Task: estimate the GGA-PBE result for GeTi2VO8 (Cmm2).
Answer: highest spin magnetic moment among all atomic sites 0.882 Bohr magnetons